Computed values

r²SCAN+rVV10 gives NaOsOCl4 (space group C2/m) a single-layer electron affinity of 6.37 eV, a layer thickness between outermost atomic planes of 3.26 Å, a basal spacing of the crystal of 5.83 Å and a d_min (interlayer, atom to atom) of 3.53 Å.
r²SCAN+rVV10 gives CuRe₂O₈ (cupric perrhenate) (space group P1̄, #2) a single-layer electron affinity of 6.88 eV, a net moment μ_net of the free-standing layer of 1 μB per formula unit, a layer thickness between outermost atomic planes of 6.92 Å, a basal spacing of the crystal of 6.93 Å and a d_min (interlayer, atom to atom) of 2.93 Å.
r²SCAN+rVV10 predicts that C₆H₆IKO₄S (space group P2₁/c, #14) has a single-layer electron affinity of 1.47 eV, a layer thickness between outermost atomic planes of 14.32 Å, a basal spacing of the crystal of 13.66 Å and a d_min (interlayer, atom to atom) of 2.57 Å.
r²SCAN+U+rVV10 gives the magnesium manganese iodide MgMn₂I₆ (space group C2/m, #12) a single-layer electron affinity of 3.22 eV, a layer thickness between outermost atomic planes of 3.34 Å, a layer strain upon isolation from the bulk of 0.0 %, a basal spacing of the crystal of 6.88 Å and a d_min (interlayer, atom to atom) of 4.27 Å.
r²SCAN+rVV10 predicts that PSe₂ (space group C2/m, #12) has a single-layer electron affinity of 4.04 eV, a layer thickness between outermost atomic planes of 2.95 Å, a basal spacing of the crystal of 4.99 Å and a d_min (interlayer, atom to atom) of 3.35 Å.
r²SCAN+rVV10 predicts that SnF4 (space group I4/mmm) has a single-layer electron affinity of 6.08 eV, a layer thickness between outermost atomic planes of 3.74 Å, a layer strain upon isolation from the bulk of 0.7 %, a basal spacing of the crystal of 3.84 Å and a d_min (interlayer, atom to atom) of 2.81 Å.
r²SCAN+rVV10 gives BiO(IO₃) (bismuthyl iodate) (space group Pca2₁, #29) a single-layer electron affinity of 3.15 eV, a layer thickness between outermost atomic planes of 9.21 Å, a basal spacing of the crystal of 11.02 Å and a d_min (interlayer, atom to atom) of 2.75 Å.
r²SCAN+rVV10 predicts that ScInS3 (space group P21/m) has a single-layer electron affinity of 4.61 eV, a layer thickness between outermost atomic planes of 7.26 Å, a basal spacing of the crystal of 9.79 Å and a d_min (interlayer, atom to atom) of 3.23 Å.